First-principles data

O at the Σ11 (113)[1-10] symmetric tilt grain boundary in fcc Rh, most stable interstitial site, one solute atom per 0.84 nm² by r²SCAN (remark: this method missed its lab check) => solute segregation energy, referenced to an interstitial site in bulk Rh (negative values favour segregation) -0.64 eV